Simulation summary

## copper titanate (P-1, no. 2)
PBEsol+U results
calculated width of the largest electronic gap close to E_F: 2.289 eV
calculated electronic gap between occupied and empty levels: 2.289 eV

## Nb8Co (I4/mmm)
HSE results
calculated energy band gap: 0.00 eV

## Mg3Cd2Zn3O8 (Cm, no. 8), chlorine atom occupying an oxygen lattice site (site 4 of 8), on 1 of 16 sublattice sites
HSE results
calculated width of the largest electronic gap close to E_F: 1.655 eV
calculated electronic gap between occupied and empty levels: 0.000 eV

## Ti3Pd4Al (Pmma, no. 51), neutral vacant titanium site (site 3 of 3), 32-atom simulation cell, with respect to the elemental phases
HSE results
remark: doubtful: it includes the strain energy of another functional's geometry
formation energy E_f: 1.17 eV

## WPd3 (Pmmn), (100) surface, 4.5 Å film
EAM (force field) results
surface formation energy: 1.40 J/m2

## hexagonal YGaO3 (P63cm, no. 185), niobium atom occupying a gallium lattice site, on 1 of 6 sublattice sites
r²SCAN+rVV10 results
calculated width of the largest electronic gap close to E_F: 1.935 eV
calculated electronic gap between occupied and empty levels: 1.439 eV

## YNiGa (Pnma, no. 62), neutral nickel-on-yttrium antisite, 24 atoms/cell
HSE results
average DOS within approximately ±0.4 eV of the Fermi level: 0.483 states/eV per atom

## Pt2CoPdNi4Si4 (I4mm, no. 107)
r²SCAN results
cell volume per atom: 12.2 Å³ per atom

## Mg2LaAg (F-43m, no. 216), zinc atom occupying a magnesium lattice site (next to 4 Ag and 4 Mg), on 1 of 16 sublattice sites
HISS results
average DOS within approximately ±0.4 eV of the Fermi level: 0.502 states/eV per atom

## Sc3CP (Cmcm, no. 63)
PET-OMAD-S (machine-learned potential) results
formation energy: -0.98 eV per atom

## Ga3Al5P7As (R3m, no. 160), boron atom occupying a gallium lattice site (site 1 of 3), on 1 of 9 sublattice sites
r²SCAN results
lattice parameter a: 3.858 Å
c-axis lattice parameter: 75.69 Å
mean distance between the dopant and its 4 nearest neighbours: 2.080 Å
ΔV/V (per-atom volumes): -1.962 %

## lead sesquioxide (R-3, no. 148), (11-20) surface plane, slab thickness = 8.6 Å
HSE results
calculated lowest direct band-gap energy E_dir: 2.031 eV

## Ge11Si (P31m), neutral Li interstitial, 72-atom cell, Ge-rich
r²SCAN results
formation energy E_f: 0.18 eV

## CeFe2P2 (I4/mmm, no. 139), yttrium atom occupying a cerium lattice site, on 1 of 5 sublattice sites
GGA-PBEsol results
average DOS within approximately ±0.4 eV of the Fermi level: 1.231 states/eV per atom

## Nb4AlC2As (P-6m2), (11-20) surface, 6.4 Å film
GGA-PBEsol results
calculated energy band gap: 0.00 eV

## Cd3ZnS3Te (Cm, no. 8), (010) surface plane, slab thickness = 4.1 Å
HSE results
calculated lowest direct band-gap energy E_dir: 3.351 eV